{"compound": "rock-salt InAs", "space_group": "Fm-3m", "system": "neutral Au interstitial, 32-atom cell, As-rich", "method": "HSE06", "remark": "doubtful: it includes the strain energy of another functional's geometry", "defect formation enthalpy ΔHf [eV]": -0.12}
{"compound": "Ga2SbBi", "space_group": "P-4m2", "system": "neutral gallium-on-antimony antisite (GaSb), 32-atom cell, from the pure elements", "method": "SOGGA", "remark": "doubtful", "defect formation enthalpy ΔHf [eV]": 0.55}
{"compound": "Nb4AuZnC2", "space_group": "P-6m2", "system": "neutral C interstitial, 32-atom cell, from the pure elements", "method": "PET-OMAD-S (machine-learned potential)", "defect formation enthalpy ΔHf [eV]": 1.11}
{"compound": "Au6Cu", "space_group": "P4/mmm", "system": "neutral C interstitial, 28-atom cell, Cu-rich", "method": "vdW-DF3-opt1", "remark": "doubtful: it includes the strain energy of another functional's geometry", "defect formation enthalpy ΔHf [eV]": 3.45}
{"compound": "InAl2Sb3", "space_group": "Pm", "system": "neutral indium monovacancy (VIn) (site 2 of 2), 24-atom cell, from the pure elements", "method": "PBEsol", "remark": "doubtful", "defect formation enthalpy ΔHf [eV]": 2.26}
{"compound": "Ti3CN2", "space_group": "P4/nmm", "system": "neutral carbon monovacancy (VC), 48-atom cell, from the pure elements", "method": "PET-MAD-S 1.6 (machine-learned potential)", "defect formation enthalpy ΔHf [eV]": 1.08}
{"compound": "Al7P2As5", "space_group": "Imm2", "system": "neutral P vacancy, 28-atom cell, from the pure elements", "method": "rMS-RPBEl", "remark": "doubtful: it includes the strain energy of another functional's geometry", "defect formation enthalpy ΔHf [eV]": 4.14}
{"compound": "HfPt3S3Se5", "space_group": "Cm", "system": "neutral Pt vacancy (site 2 of 3), 24-atom cell, from the pure elements", "method": "MS0", "remark": "doubtful: it includes the strain energy of another functional's geometry", "defect formation enthalpy ΔHf [eV]": 3.64}
{"compound": "CaLaAuSn", "space_group": "F-43m", "system": "neutral gold-on-lanthanum antisite (AuLa), 32-atom cell, from the pure elements", "method": "HSE06", "remark": "doubtful: it includes the strain energy of another functional's geometry", "defect formation enthalpy ΔHf [eV]": 2.21}
{"compound": "Ca9In4N", "space_group": "P-1", "system": "neutral Ca vacancy (11-fold site), 28-atom cell, from the pure elements", "method": "PBEsol", "defect formation enthalpy ΔHf [eV]": 1.77}
{"compound": "In6GaP5As2", "space_group": "Cm", "system": "neutral In vacancy (site 3 of 6), 42-atom cell, from the pure elements", "method": "r2SCAN+D3(BJ)", "remark": "doubtful", "defect formation enthalpy ΔHf [eV]": 3.49}
{"compound": "RbSiH3", "space_group": "P21/m", "system": "neutral rubidium interstitial (Rb_i), 30-atom cell, from the pure elements", "method": "LAK", "remark": "doubtful: it includes the strain energy of another functional's geometry", "defect formation enthalpy ΔHf [eV]": 1.83}